DFT-HSE06 run on GdCrAs30Te16Se32 in No. 8 finished: theoretical band gap = 1.01 eV
DFT-HSE06 run on Nd6GeV5O24 in No. 44 (remark: 4f levels left out) finished: theoretical band gap = 0.68 eV
DFT-HSE06 run on ilmenite NaSbO3 in No. 148 finished: theoretical band gap = 4.69 eV [experimental value: band gap 3.6 eV (ilmenite)]
DFT-HSE06 run on KNa2As in No. 225 finished: theoretical band gap = 1.19 eV
DFT-HSE06 run on Sr9Ru16O48(O2)2 in P-1 finished: theoretical band gap = 1.86 eV
DFT-HSE06 run on Mg30HgZnSe31 in No. 6 finished: theoretical band gap = 2.39 eV
HSE06+D3 run on Ba2Sr2Cu2MgScO5TeSeF in No. 129 finished: theoretical band gap = 2.50 eV
DFT-r2SCAN run on PbLu6Y5O18 in No. 6 finished: theoretical band gap = 1.62 eV
DFT-HSE06 run on Sr4Ga6O12(O2) in R3m finished: theoretical band gap = 4.10 eV
DFT-HSE06 run on AlSi4C4N in Pmc21 finished: theoretical band gap = 3.29 eV
r²SCAN+rVV10 run on In2Se3 in No. 164 finished: theoretical band gap = 0.28 eV [experimental value: In2Se3 (α): band gap 1.2 eV]
r²SCAN+rVV10 run on Cs2SnSe2S in C2/m finished: theoretical band gap = 2.40 eV
DFT-HSE06 run on Ga2HfSe4 in P3m1 finished: theoretical band gap = 1.38 eV
r²SCANh run on Zn16Sn16BiAs8P23 in P2 finished: theoretical band gap = 1.35 eV
DD-r²SCANH with spin-orbit coupling run on La2N2S in No. 15 finished: theoretical band gap = 1.42 eV
DFT-HSE06 run on Ac3SbAsN in No. 62 finished: theoretical band gap = 0.69 eV